Ta<sub>2</sub>Ni<sub>3</sub>Rh<sub>3</sub> (Pmmm); DFT (r2SCAN); formation energy: -0.5 eV atom⁻¹